[DFT (r2SCAN)] zinc-blende ZnSe [F-43m], interstitial H, charge +1: distance from H to Se (the nearest Se) = 1.48 Å, distance from H to Zn (the nearest Zn) = 2.09 Å, distance from H to Zn (the 2nd to 4th nearest Zn) = 3.18 Å, distance from H to Se (the 2nd to 4th nearest Se) = 3.25 Å